DFT results

r2SCAN+rVV10 run on polar orthorhombic (Pca21) Hf0.5Zr0.5O2 with Zn on 3.12% of the cation sites and compensating vacancies on 1.56% of the O sites, clamped to the polar phase's (001) plane at -2% biaxial strain, in its own lowest orientation, one quasi-random Zr16Hf15ZnO63 cell finished: mean Bader charge of Zn = 1.36 e, mean Bader charge of Hf = 2.73 e, mean Bader charge of Zr = 2.69 e, mean Bader charge of O = -1.35 e
r2SCAN+rVV10 run on rock salt Zn0.67Mg0.33O with Li on 4.17% of the cation sites and compensating vacancies on 2.08% of the O sites, stress-free, one quasi-random Zn30Mg16Li2O47 cell finished: mean Bader charge of Zn = 1.31 e, mean Bader charge of Mg = 1.75 e, mean Bader charge of Li = 0.90 e, mean Bader charge of O = -1.47 e
r2SCAN+rVV10 run on layered h-Zn0.67Mg0.33O (constrained flat) with 8.33 cat.% Na and charge-compensating oxygen vacancies (4.17% of O sites), stress-free, one quasi-random Zn28Mg16Na4O46 cell finished: mean Bader charge of Zn = 1.29 e, mean Bader charge of Mg = 1.74 e, mean Bader charge of Na = 0.84 e, mean Bader charge of O = -1.46 e
r2SCAN+rVV10 run on La-doped rocksalt Zn0.67Mg0.33O with La on 8.33% of cation sites and charge-compensating cation vacancies on 4.17%, stress-free, one quasi-random Zn26Mg16La4O48 cell finished: mean Bader charge of Zn = 1.30 e, mean Bader charge of Mg = 1.75 e, mean Bader charge of La = 2.04 e, mean Bader charge of O = -1.46 e
r2SCAN+rVV10 run on antipolar orthorhombic (Pbca) ZrO2 with Zn on 3.12% of the cation sites and compensating vacancies on 1.56% of the O sites, clamped to the polar phase's (111) plane at +2% biaxial strain, in its own lowest orientation, one quasi-random Zr31ZnO63 cell finished: mean Bader charge of Zn = 1.37 e, mean Bader charge of Zr = 2.69 e, mean Bader charge of O = -1.34 e
r2SCAN+rVV10 run on layered hexagonal (held flat) ZnO with Hf on 4.17% of the cation sites and compensating vacancies on 4.17% of the cation sites, stress-free, one quasi-random Zn44Hf2O48 cell finished: mean Bader charge of Zn = 1.31 e, mean Bader charge of Hf = 2.60 e, mean Bader charge of O = -1.31 e